Crystal, Symmetry, Case, Theory, Remark, Result
Ca₄BiTe₂Br, "I4/mmm, No. 139", "(100) face, slab thickness = 12.5 Å", GAM, -, calculated band gap 1.22 eV
FeB-type TiB, -, "(110) face, slab thickness = 6.8 Å", r2SCAN, -, surface energy 3.29 J/m²
K₂CuVSe₄, "Fddd, No. 70", "(100) face, slab thickness = 5.5 Å", HISS, -, electron affinity 3.16 eV
ZrAuGa, -, "(11-20) film, about 9 Å thick, with Zn for the outermost Au", r2SCAN, -, work function 4.57 eV
Ba₂LaRh, "P4/nmm, No. 129", "(101) face, slab thickness = 12.0 Å", HSE12s, doubtful: it includes the strain energy of another functional's geometry, surface energy 0.52 J/m²
Nb6VPd, I4/mmm, "Ta substituting for V, 1 in 4", mBEEF, doubtful: it includes the strain energy of another functional's geometry, substitution energy -0.16 eV
CaScAu₄, "P4/mmm, No. 123", "(110) face, slab thickness = 10.1 Å", WC, doubtful: it includes the strain energy of another functional's geometry, surface energy 1.07 J/m²
RbRuCl6, R-3m, "O substituting for Cl, 1 in 24", r2SCAN+D3(BJ)-ATM, -, net spin moment of the cell 3 μB; largest spin moment on one atom 1.870 μB
RbNaHgF₆, "P312, No. 149", "neutral native rubidium interstitial (Rbᵢ), vs. pure elements, 27 atoms/cell", r2SCAN, -, formation energy -5.73 eV
Sc₄O₅, "I4/m, No. 87", "(001) face, slab thickness = 8.6 Å", r2SCAN, -, work function 1.58 eV
BaBi2O6, P-31m, "(11-20) surface, 5.6 Å film", LDA, -, ionization potential 7.27 eV
LiBiF4, I41/a, "(001) surface, 8.4 Å film", r2SCAN, -, surface energy 0.62 J/m²
TaW₂Mo₂, "R3̄m, No. 166", "(0001) face, slab thickness = 13.7 Å", PET-OMat-S (machine-learned potential), -, surface energy 2.99 J/m²
BaMg2Au, Cmcm, -, PET-OMAD-S (machine-learned potential), -, shear modulus (Hill average) 15.01 GPa; Young's modulus (Hill average) 38.95 GPa; Poisson's ratio (Hill average) 0.297; longitudinal speed of sound in a polycrystal 2.982 km/s; transverse speed of sound in a polycrystal 1.602 km/s; elastic Debye temperature 177.2 K
Ni₈Cu₂Au, "C2/m, No. 12", -, optPBE-vdW, -, density of states within about 0.4 eV of the Fermi level 1.388 states/eV per atom; spin polarisation near the Fermi level -49.03 %; largest spin moment on one atom 0.565 μB
SrMgAg2In2, P-3m1, "(11-20) surface, 9.4 Å film", PBEsol, -, work function 3.78 eV
Ta4Nb4Mo, -, "(110) film, about 14 Å thick (on the ordered crystal's own axes), with Ti for the outermost Nb", PBEsol, -, work function 4.35 eV
AgMn₂AsTe₄, "I4̄2m, No. 121", -, optB86b-vdW, not the ground state; doubtful: it includes the strain energy of another functional's geometry, formation energy 0.12 eV per atom
MgHf₂S₄, "C2/m, No. 12", "(001) face, slab thickness = 16.4 Å", PET-OMat-S (machine-learned potential), -, surface energy 1.54 J/m²
AgCu₅, "P4/mmm, No. 123", "neutral copper antisite on the silver site (Cu(Ag)), Ag-rich case, periodic cell with 54 atoms", HSE06, doubtful: it includes the strain energy of another functional's geometry, formation energy -0.41 eV
SnGe3O8, Pmmm, "Al substituting for Ge (site 3 of 3), 1 in 9", r2SCAN+D3(BJ)-ATM, doubtful, net spin moment of the cell 0.287 μB; largest spin moment on one atom 0.043 μB
ordered CuIn₀.₅Ga₀.₅SeTe, "C2, No. 5", -, PET-OMAD-S (machine-learned potential), -, volume 25.5 Å³ per atom
Mg2TaPt3, P4/mmm, "Cd substituting for Mg, 1 in 8", SCAN+rVV10, -, density of states within about 0.4 eV of the Fermi level 0.411 states/eV per atom
Ag₃Te, "Pm3̄m, No. 221", "(111) face, slab thickness = 9.8 Å", HSE06, -, calculated band gap 0.00 eV
ordered W₀.₂₅Mo₀.₇₅Se₁.₅Te₀.₅, "P6̄m2, No. 187", "antimony-on-tellurium substitution (Sb(Te)), site fraction 1/6", HSE06+D3(BJ), -, calculated widest gap near the Fermi level 0.563 eV; calculated gap between filled and empty levels 0.000 eV
Mn₃N₂, "R3̄c, No. 167", -, PBEsol+SOC, -, calculated band gap 0.00 eV
TaNiCu, "P6̄m2, No. 187", "(112̄0) face, slab thickness = 8.3 Å", rMS-RPBEl, -, density of states within about 0.2 eV of the Fermi level 0.931 states/eV per atom
Mg3CdS4, P-43m, "Se substituting for S, 1 in 16", DD-r2SCANH, -, calculated widest gap near the Fermi level 4.583 eV; calculated gap between filled and empty levels 4.583 eV
Ca₂ZrO₄, "Pbam, No. 55", "(100) face, slab thickness = 14.2 Å", rigid-ion Morse (force field), -, surface energy 1.63 J/m²
ordered Mg₀.₂Zn₀.₈Se₀.₈Te₀.₂, "Cm, No. 8", "(010) face, slab thickness = 8.2 Å", HSE06, -, mean distance to the nearest neighbour 2.448 Å; distance between the film's outermost nuclei 6.826 Å; shortest distance between two atoms 2.392 Å
ordered SnSe₀.₂₅Te₀.₇₅, "P2/c, No. 13", "(110) face, slab thickness = 11.1 Å", HISS, -, calculated band gap 0.78 eV
ordered Cu₂Sn₀.₅Ge₀.₅Te₃, "Cm, No. 8", -, r2SCAN, -, mean distance from Sn to its 4 nearest neighbours 2.813 Å; mean distance from Ge to its 4 nearest neighbours 2.677 Å